First-principles data

monoclinic In$_5$GaP$_2$Sb$_4$ in Cm
functional: PET-MAD-S 1.6 (machine-learned potential)
E$_f$: -0.24 eV per atom

rhombohedral SrY$_4$Se$_5$ in R$\bar{3}$m
functional: DFT-HSE06
E$_f$: -2.03 eV per atom

Na2CdSiSe2S2 in C2
functional: DFT-HSE06
E$_f$: -0.93 eV per atom

rhombohedral KMg$_2$Cd$_2$As$_3$ in R$\bar{3}$m
functional: PET-MAD-S 1.6 (machine-learned potential)
E$_f$: -0.61 eV per atom

tetragonal TaNi$_4$Al$_5$ in P4/mmm
functional: DFT-HSE06
remark: doubtful: it includes the strain energy of another functional's geometry
E$_f$: -0.65 eV per atom

tetragonal TaNbMoMn in P4mm
functional: r²SCAN+rVV10
E$_f$: -0.08 eV per atom

orthorhombic ordered InAs$_{0.8}$Sb$_{0.2}$ in Imm2
functional: optB86b-vdW
remark: doubtful: it includes the strain energy of another functional's geometry
E$_f$: -0.15 eV per atom

cubic MoAl in Fd$\bar{3}$m
functional: DFT-HSE06
remark: doubtful: it includes the strain energy of another functional's geometry
E$_f$: -0.23 eV per atom

Y4SbBi3 in P2/c
functional: DFT (LDA)
remark: doubtful: it includes the strain energy of another functional's geometry
E$_f$: -1.08 eV per atom

monoclinic BaSrAg$_2$Sb$_2$Se$_6$ in Pm
functional: MS1
E$_f$: -0.82 eV per atom

orthorhombic Zn$_2$AlNO$_2$ in Cmc2$_1$
functional: r²SCAN+D3(BJ)-ATM
E$_f$: -1.71 eV per atom

Co2Pt2Ni7 in C2/m
functional: optPBE-vdW
remark: doubtful: it includes the strain energy of another functional's geometry
E$_f$: -0.02 eV per atom

monoclinic PdPtNi$_2$SiGe in P2$_1$/m
functional: MACE-MPA-0 (machine-learned potential)
E$_f$: -0.53 eV per atom

tetragonal SrNiSnPb$_2$ in I4mm
functional: r²SCAN+rVV10
remark: doubtful: it includes the strain energy of another functional's geometry
E$_f$: -0.35 eV per atom

rhombohedral La$_4$Cs$_4$SeS$_3$Te$_4$ in R3m
functional: DFT-HSE06
E$_f$: -1.87 eV per atom

trigonal In$_2$AlNAs$_2$ in P3m1
functional: PET-MAD-S 1.6 (machine-learned potential)
E$_f$: -0.21 eV per atom

orthorhombic Ca$_2$Zn$_2$SO$_3$ in Pmm2
functional: MACE-MPA-0 (machine-learned potential)
E$_f$: -1.86 eV per atom

monoclinic SnSe$_3$ in P2$_1$/m
functional: MS1
E$_f$: -0.10 eV per atom

Sr2ZnSbP in Ima2
functional: DFT-r2SCAN
E$_f$: -1.02 eV per atom

monoclinic Zr$_2$VTe$_6$ in C2/m
functional: rVV10
E$_f$: -0.62 eV per atom

monoclinic Nb$_2$Mo$_3$Se$_{10}$ in Cm, ultrathin sheet, 1-layer slab
functional: rev-vdW-DF2
remark: doubtful: it includes the strain energy of another functional's geometry
E$_f$: -0.65 eV per atom

orthorhombic Au$_8$Ag$_3$In$_2$ in Cmmm
functional: DFT-r2SCAN
E$_f$: -0.08 eV per atom

triclinic PtTeCl$_2$ in P$\bar{1}$
functional: DFT-r2SCAN
remark: doubtful: it includes the strain energy of another functional's geometry
E$_f$: -0.60 eV per atom

tetragonal WRu$_5$Si$_4$ in P4/mmm
functional: DFT-PBEsol
E$_f$: -0.59 eV per atom